Crystal	Space group	Case	Theory	Remark	Ordinary Hall effect (OHE) coefficient in a weak a-axis magnetic field at 295 K (negative for electrons) [×10⁻¹⁰ m³/C]	low-field ordinary Hall coefficient R_H at 295 K for B ∥ c [×10⁻¹⁰ m³/C]	Direction-averaged initial slope dρ_H/dB of the ordinary Hall resistivity at 295 K (negative if electron-like) [×10⁻¹⁰ m³/C]
Ca₃Pd₂	R-3, no. 148	r²SCAN geometry	LAK + Boltzmann transport with a constant mean free path	the same calculation in r2SCAN missed its lab check; a component's sign depends on the scattering that is assumed	1.06	-3.08	-0.318